Simulation summary

- Pd5SnGa (P4/mmm): PET-OMAD-S (machine-learned potential) formation enthalpy -0.53 eV/atom
- tetragonal ScTiMn4 (P4/mmm, No. 123): PET-OMat-S (machine-learned potential) formation enthalpy -0.09 eV/atom
- orthorhombic Cu2Au6In (Immm, No. 71): r²SCAN formation enthalpy -0.06 eV/atom
- tetragonal CsK3Cl8F4 (I4/mmm, No. 139): vdW-DF2 (remark: doubtful: it includes the strain energy of another functional's geometry) formation enthalpy -1.81 eV/atom